First-principles data

[r2SCAN meta-GGA] triclinic KCrSbAsS₇ [P1] (remark: doubtful: it includes the strain energy of another functional's geometry): energy of mixing from KCrAs2S7 and KCrSb2S7 in the C2 structure = 7.120 meV/atom